Si-O scission by OH⁻(aq) in SiF3-OHf(OH)3 (Hf silicate cluster), associative attack at 1 molar etchant, with 3 more water molecules included explicitly | PBE0-D3(BJ)/SMD//B3LYP-D4 (remark: this method missed its lab check; the change with temperature is unreliable; the metal has fewer neighbors than in many solids, so may react far more easily than its film; the metal may hold too few waters; forms with a further bridge, which can be much lower, were left out) | log₁₀(k_TST/s⁻¹) per bond (80 °C, [etchant] = 1 M): 5.8
α-cristobalite SiO2(101) with 4.9 single silanols per nm², reaction O-H* + O-Sn(NMe2)3* → (O)2Sn(NMe2)2* + HNMe2 (later ligand exchange; following O-H* + Sn(NMe2)4 → O-Sn(NMe2)3* + HNMe2; the grafted Sn is bonded to one O of the surface), 1.63 nm² cell | RPBE//r2SCAN+rVV10 (remark: not checked against measurements) | energy of the separated products relative to the initial state: -0.57 eV | ΔE (reaction, separated products, best site found): -0.71 eV | ΔE_rxn to the adsorbed products, prior to product desorption: 0.17 eV | volatile by-product desorption energy: -0.73 eV
bromellite (beryllia), In_{i} migration, path: the lowest for long-range travel, charge +1 | r2SCAN (remark: not checked against measurements) | E_mig: 2.41 eV
amorphous In-Ga-Zn oxide (In:Ga:Zn = 1:4:1), O atom (neighbours Ga at 1.86 Å (which has 4 O), Ga at 1.88 Å (4 O), Ga at 1.92 Å (4 O)), defect-free, quenched sample 2, 1 eV broadening, energy scale calibrated to ZnO's measured peak | r2SCAN with half a core hole (remark: not checked against measurements; a learned potential made the glass) | absolute height of the 1st of 3 peaks in the oxygen K-edge absorption spectrum: 1.05 Mb | O K-edge absorption cross section at the 2nd of 3 peaks: 1.22 Mb | O K-edge XANES peak cross-section (peak 3 of 3): 0.73 Mb
S-substituted reconstructed clean monoclinic HfO2(001), with 11.4 S per nm² on O sites, recoil ejection of S from the surface, S bonded to 6 Hf atoms of the slab and 1.84 Å lower than the highest atom, initial velocity along the outward normal, 1.06 nm² supercell, T = 0 K | r2SCAN molecular dynamics (remark: not checked against measurements; it passes close to another atom) | minimum recoil kinetic energy needed to escape the surface: 9.83 eV | threshold recoil energy divided by the unrelaxed removal energy: 1.48
clean AlN(11-20) surface, neutral Ca atom on Al's site, in-plane supercell area of 1.07 nm² | r2SCAN+rVV10 (remark: this method missed its lab check; includes a rearrangement of the surface) | E(top layer) − E(layer 5), negative if segregation is favourable: -3.28 eV | segregation energy from the fifth atomic layer to the second atomic layer (negative if favourable): -0.89 eV | E_seg(5→3), negative when segregation is favoured: -0.39 eV | segregation energy from the fifth atomic layer to the fourth atomic layer (negative if favourable): -0.23 eV
C-type yttrium(III) oxide, hafnium-on-yttrium substitution, charge 0, spin 1/2, on the Y site with 6 O at a mean 2.28 Å, about C1 symmetry, nucleus: O with 4 Y at 2.22 to 2.29 Å, 2.24 Å from the atom with the most spin | HSE06 | spin-up minus spin-down p occupation in the atom's PAW sphere: 0.014 electrons
fluorinated rutile SnO2(110), with 4.7 terminal F and 4.7 bridging F per nm², recoil ejection of O from the surface, PKA: O with 3 O–Sn bonds to the surface, depth from topmost atom: 2.02 Å, E_PKA = 9.171 eV, direction: outward normal, cell: 1.29 nm², temperature: 0 K, one trajectory | r2SCAN molecular dynamics | ΔE_pot(t = 5.19 fs): 0.74 eV | ΔE_pot(t = 10.84 fs): 3.08 eV | ΔE_pot(t = 16.76 fs): 5.76 eV | ΔE_pot(t = 27.05 fs): 6.89 eV | ΔE_pot(t = 40.04 fs): 7.35 eV | ΔE_pot(t = 54.34 fs): 7.53 eV